{"compound": "InGaZnO4 quenched into the amorphous state at 270 K ps⁻¹", "system": "O atom (neighbours Zn at 1.91 Å (which has 4 O), Zn at 1.95 Å (3 O), Zn at 2.05 Å (4 O), In at 2.23 Å (5 O); 2.68 Å from the defect) at an O vacancy (charge 0; the missing O was bonded to 2 In, 1 Ga and 1 Zn; nearest metals Ga at 1.6 Å, In at 1.9 Å, Zn at 2.0 Å, In at 2.3 Å and In at 3.6 Å)", "method": "LAK with a full core hole on r²SCAN geometries", "remark": "such values missed their lab check; a learned potential made the glass", "chemical shift of the O K absorption edge onset vs. the same atom with the defect absent [eV]": -0.07, "change in oxygen K-edge X-ray absorption centroid energy from that of the same atom without the defect [eV]": -0.05}